First-principles data

Crystal; Space group; System; Functional; Density of states within about 0.2 eV of the Fermi level [states/eV per atom]
rhombohedral Hf3S2SeTe3; R3, #146; (0001) biaxial strain, ε = -1%; mBEEF; 0.127